Relaxed structures from a DFT study of the reaction CH3OH* → CH3* + OH* on Ir(111) precovered with 2.9 CH2CHCH2 per nm²

They can include metastable forms and reference structures, such as a clean host or a free molecule. Learned potentials proposed many of the starting structures, and made any amorphous part.

A slab (C9H15Ir96), relaxed in rev-vdW-DF2 with the first 64 atoms held:
120
Lattice="10.9144 0 0 -5.4572 9.4522 0 0 0 27.5" pbc="T T F"
Ir 1.364 0.788 6
Ir 4.093 0.788 6
Ir 6.822 0.788 6
Ir 9.55 0.788 6
Ir 0 3.151 6
Ir 2.729 3.151 6
Ir 5.457 3.151 6
Ir 8.186 3.151 6
Ir -1.364 5.514 6
Ir 1.364 5.514 6
Ir 4.093 5.514 6
Ir 6.822 5.514 6
Ir -2.729 7.877 6
Ir 0 7.877 6
Ir 2.729 7.877 6
Ir 5.457 7.877 6
Ir 0 0 8.228
Ir 2.729 0 8.228
Ir 5.457 0 8.228
Ir 8.186 0 8.228
Ir -1.364 2.363 8.228
Ir 1.364 2.363 8.228
Ir 4.093 2.363 8.228
Ir 6.822 2.363 8.228
Ir -2.729 4.726 8.228
Ir 0 4.726 8.228
Ir 2.729 4.726 8.228
Ir 5.457 4.726 8.228
Ir -4.093 7.089 8.228
Ir -1.364 7.089 8.228
Ir 1.364 7.089 8.228
Ir 4.093 7.089 8.228
Ir 0 1.575 10.456
Ir 2.729 1.575 10.456
Ir 5.457 1.575 10.456
Ir 8.186 1.575 10.456
Ir -1.364 3.938 10.456
Ir 1.364 3.938 10.456
Ir 4.093 3.938 10.456
Ir 6.822 3.938 10.456
Ir -2.729 6.301 10.456
Ir 0 6.301 10.456
Ir 2.729 6.301 10.456
Ir 5.457 6.301 10.456
Ir -4.093 8.665 10.456
Ir -1.364 8.665 10.456
Ir 1.364 8.665 10.456
Ir 4.093 8.665 10.456
Ir 1.364 0.788 12.684
Ir 4.093 0.788 12.684
Ir 6.822 0.788 12.684
Ir 9.55 0.788 12.684
Ir 0 3.151 12.684
Ir 2.729 3.151 12.684
Ir 5.457 3.151 12.684
Ir 8.186 3.151 12.684
Ir -1.364 5.514 12.684
Ir 1.364 5.514 12.684
Ir 4.093 5.514 12.684
Ir 6.822 5.514 12.684
Ir -2.729 7.877 12.684
Ir 0 7.877 12.684
Ir 2.729 7.877 12.684
Ir 5.457 7.877 12.684
Ir 5.469 0.019 14.919
Ir 1.357 2.346 14.896
Ir -1.359 2.358 14.897
Ir 4.111 2.359 14.9
Ir 6.821 2.37 14.914
Ir -2.727 4.73 14.932
Ir -0.001 4.736 14.901
Ir 2.733 4.726 14.89
Ir 5.48 4.725 14.901
Ir -4.077 7.091 14.923
Ir -1.36 7.075 14.921
Ir 1.349 7.078 14.911
Ir 4.108 7.097 14.91
Ir -5.451 9.441 14.919
Ir -2.731 9.445 14.888
Ir 2.738 9.445 14.892
Ir 2.747 1.586 17.037
Ir 8.211 1.565 17.036
Ir -1.328 3.884 17.05
Ir -1.348 8.687 17.043
Ir 1.37 8.655 17.05
Ir 1.389 3.914 17.066
Ir 4.078 3.969 17.054
Ir 2.754 6.284 17.064
Ir 5.462 6.297 17.065
Ir -4.044 8.677 17.143
Ir 0.007 1.556 17.21
Ir 6.816 3.942 17.157
Ir -2.725 6.313 17.174
Ir 4.057 8.658 17.162
Ir 5.46 1.564 17.308
Ir 0.037 6.284 17.271
C 0.013 0.59 19.186
C -4.198 9.225 19.198
C 4.249 9.184 19.216
C 6.289 2.111 19.304
C 6.65 3.544 19.253
C -0.922 5.787 19.277
C -2.265 6.388 19.253
C 4.957 1.619 19.416
C 0.29 6.527 19.409
H 2.147 0.327 19.535
H -0.87 4.704 19.458
H 8.81 0.246 19.585
H 7.1 1.419 19.555
H 4.15 2.326 19.634
H -2.259 7.434 19.584
H 7.626 3.738 19.715
H 5.874 4.205 19.666
H 0.227 7.58 19.699
H 4.8 0.613 19.814
H 0.003 1.489 19.828
H -3.026 5.812 19.794
H 1.187 6.012 19.76
H 4.386 8.232 19.756
H -4.297 8.279 19.756
